First-principles data

crystal; case; experiment; method; calculated lowest direct bandgap [eV]
4H-carborundum; (10-10) facet, film thickness: 10.7 Å, termination: H; bulk SiC (3C, F-43m): smallest direct gap = 6.0 eV (298 K); HSE06@PBE; 3.578